Formula, System, Functional, Remark, Result
reaction CHCHC(C(C)(CH))CHCHC* → CHCHCCHCHC* + CHCC* on Ru(10-11), -, harmonic transition-state theory on r2SCAN+rVV10//rev-vdW-DF2, the same calculation in rev-vdW-DF2 missed its lab check on barriers, "log10 of the forward rate constant in s⁻¹ (200 °C) 2.0; log10 of the forward rate constant in s⁻¹ (300 °C) 4.1; log10 of the forward rate constant in s⁻¹ (400 °C) 5.5; log10 of the backward rate constant in s⁻¹ (300 °C, per site at unit coverages) -3.3"
the reaction CHNH2* → CNH2* + H* on Si/Ti-terminated C54-TiSi2(131) (axes a < b < c), -, harmonic transition-state theory on RPBE//rev-vdW-DF2, -, "log10 of the forward rate constant in s⁻¹ (200 °C) 5.8; log10 of the forward rate constant in s⁻¹ (300 °C) 7.1; log10 of the forward rate constant in s⁻¹ (400 °C) 8.0; log10 of the backward rate constant in s⁻¹ (300 °C, per site at unit coverages) 8.4"
cyclo[C(CH₂CH₃)CH₂CH₂CH₂CH₂]* → cyclo[C(CH₂CH₃)CH₂CH₂CH₂CH]* + H* on Mo(110), -, harmonic transition-state theory on optB88-vdW//rev-vdW-DF2, the same calculation in rev-vdW-DF2 missed its lab check on barriers, "log10 of the forward rate constant in s⁻¹ (200 °C) 12.1; log10 of the forward rate constant in s⁻¹ (300 °C) 12.3; log10 of the forward rate constant in s⁻¹ (400 °C) 12.4; log10 of the backward rate constant in s⁻¹ (300 °C, per site at unit coverages) 4.6"
*Al(CH₃)I → *Al(CH₃) + *I on the Al/Sc-terminated Al₃Sc(111) facet, -, harmonic transition-state theory on rev-vdW-DF2, this method missed its lab check on barriers, "log10 of the forward rate constant in s⁻¹ (200 °C) 12.1; log10 of the forward rate constant in s⁻¹ (300 °C) 12.2; log10 of the forward rate constant in s⁻¹ (400 °C) 12.2; log10 of the backward rate constant in s⁻¹ (300 °C, per site at unit coverages) 10.7"
reaction of adsorbed Ti(NH₃)I₂ to give adsorbed Ti(NH₂)(HI)I on a slab of TiN(100) terminated by N/Ti, -, harmonic transition-state theory on RPBE//rev-vdW-DF2, "only an estimate, as no saddle converged", log10 of the forward rate constant in s⁻¹ (200 °C) 0.5; log10 of the forward rate constant in s⁻¹ (300 °C) 2.5; log10 of the forward rate constant in s⁻¹ (400 °C) 4.0; log10 of the backward rate constant in s⁻¹ (300 °C) 12.4
surface decomposition of C₂H₅* to CH₃CH* + H* on the Si termination of NiSi₂(111), -, harmonic transition-state theory on RPBE//rev-vdW-DF2, -, "log10 of the forward rate constant in s⁻¹ (200 °C) -6.8; log10 of the forward rate constant in s⁻¹ (300 °C) -3.4; log10 of the forward rate constant in s⁻¹ (400 °C) -1.1; log10 of the backward rate constant in s⁻¹ (300 °C, per site at unit coverages) 6.3"
bond scission in Ta(NH)Br₃* to give TaBr₃* and NH* on the N-terminated ε-TaN(101̄1) slab, -, harmonic transition-state theory on rev-vdW-DF2, "this method missed its lab check on barriers; the saddle has no imaginary mode on a rigid slab; the barrier may be too low, as DFT didn't follow the whole path", "log10 of the forward rate constant in s⁻¹ (200 °C) 6.2; log10 of the forward rate constant in s⁻¹ (300 °C) 7.4; log10 of the forward rate constant in s⁻¹ (400 °C) 8.2; log10 of the backward rate constant in s⁻¹ (300 °C, per site at unit coverages) 5.6"
the reaction SiH2Cl2* → SiHCl2* + H* on Si-terminated CoSi2(111) precovered with 5.4 SiCl per nm², 1.12 nm² cell, harmonic transition-state theory on rev-vdW-DF2, this method missed its lab check on clean surfaces' barriers, "log10 of the forward rate constant in s⁻¹ (200 °C) 4.7; log10 of the forward rate constant in s⁻¹ (300 °C) 5.9; log10 of the forward rate constant in s⁻¹ (400 °C) 6.8; log10 of the backward rate constant in s⁻¹ (300 °C, per site at unit coverages) 4.4; log10 of the reaction probability per collision from the gas (300 °C, if the layer doesn't block it) -5.5"
reaction Mo(OH)* → Mo* + OH* on Mo/Si-terminated tetragonal MoSi2(110), -, harmonic transition-state theory on rev-vdW-DF2, this method missed its lab check on barriers, "log10 of the forward rate constant in s⁻¹ (200 °C) 2.5; log10 of the forward rate constant in s⁻¹ (300 °C) 4.1; log10 of the forward rate constant in s⁻¹ (400 °C) 5.3; log10 of the backward rate constant in s⁻¹ (300 °C, per site at unit coverages) 10.9"
reaction AlH3(N(CH3)3)* → AlH3* + N(CH3)3* on Al/Ni-terminated NiAl(110) precovered with 4.3 CO per nm², 0.94 nm² of surface per periodic cell, harmonic transition-state theory on rev-vdW-DF2, "this method missed its lab check on clean surfaces' barriers; may be too fast, as any rise to the separated fragments isn't counted", "log10 of the forward rate constant in s⁻¹ (200 °C) 4.6; log10 of the forward rate constant in s⁻¹ (300 °C) 6.2; log10 of the forward rate constant in s⁻¹ (400 °C) 7.3; log10 of the reaction probability per collision from the gas (300 °C, if the layer doesn't block it) 0.0"
the reaction AlH(iPr-amd)* → AlH* + iPr-amd* on Al-terminated θ-CuAl2(001), "iPr-amd: N,N'-diisopropylacetamidinate", harmonic transition-state theory on RPBE//rev-vdW-DF2, the saddle has no imaginary mode on a rigid slab, "log10 of the forward rate constant in s⁻¹ (200 °C) 1.0; log10 of the forward rate constant in s⁻¹ (300 °C) 3.1; log10 of the forward rate constant in s⁻¹ (400 °C) 4.7; log10 of the backward rate constant in s⁻¹ (300 °C, per site at unit coverages) -1.9"
*CH₃C(CH)CH₂ → *CH₃C(CH)CH + *H on the Al/Rh-terminated RhAl(110) facet, -, harmonic transition-state theory on optB88-vdW//rev-vdW-DF2, the same calculation in rev-vdW-DF2 missed its lab check on barriers, "log10 of the forward rate constant in s⁻¹ (200 °C) 8.0; log10 of the forward rate constant in s⁻¹ (300 °C) 9.0; log10 of the forward rate constant in s⁻¹ (400 °C) 9.6; log10 of the backward rate constant in s⁻¹ (300 °C, per site at unit coverages) 9.2"
reaction Al(hfac)(CH3)* → Al(hfac)* + CH3* on Rh(111), hfac: hexafluoroacetylacetonate, harmonic transition-state theory on optB88-vdW//rev-vdW-DF2, the same calculation in rev-vdW-DF2 missed its lab check on barriers, "log10 of the forward rate constant in s⁻¹ (200 °C) 4.8; log10 of the forward rate constant in s⁻¹ (300 °C) 6.0; log10 of the forward rate constant in s⁻¹ (400 °C) 6.9; log10 of the backward rate constant in s⁻¹ (300 °C, per site at unit coverages) 11.5"
H dissociation step SiH₃OC(CH₃)(CHC(CH₃)(O))(ad) → SiH₂OC(CH₃)(CHC(CH₃)(O))(ad) + H(ad) on the Si-terminated IrSi(011) slab (bulk cell with b < a < c), -, harmonic transition-state theory on r2SCAN+rVV10//rev-vdW-DF2, "the same calculation in rev-vdW-DF2 missed its lab check on barriers; a lower, chelated state may have been missed; the saddle has no imaginary mode on a rigid slab; it probably has a faster way to split; the saddle is mainly another motion than the bond's breaking", log10 of the forward rate constant in s⁻¹ (200 °C) 12.3; log10 of the forward rate constant in s⁻¹ (300 °C) 12.3; log10 of the forward rate constant in s⁻¹ (400 °C) 12.3
the reaction CH3C(CH)OH* → CH3C(CH)O* + H* on Al/Co-terminated CoAl(110), -, harmonic transition-state theory on RPBE//rev-vdW-DF2, -, "log10 of the forward rate constant in s⁻¹ (200 °C) 9.7; log10 of the forward rate constant in s⁻¹ (300 °C) 10.3; log10 of the forward rate constant in s⁻¹ (400 °C) 10.7; log10 of the backward rate constant in s⁻¹ (300 °C, per site at unit coverages) 2.3"
"loss of one F atom from adsorbed CF₃C(O)CC(CF)O to the Cu(111) surface, leaving CF₂C(O)CC(CF)O* and F*", -, harmonic transition-state theory on r2SCAN+rVV10//rev-vdW-DF2, the same calculation in rev-vdW-DF2 missed its lab check on barriers, "log10 of the forward rate constant in s⁻¹ (200 °C) 5.0; log10 of the forward rate constant in s⁻¹ (300 °C) 6.4; log10 of the forward rate constant in s⁻¹ (400 °C) 7.4; log10 of the backward rate constant in s⁻¹ (300 °C, per site at unit coverages) 9.5"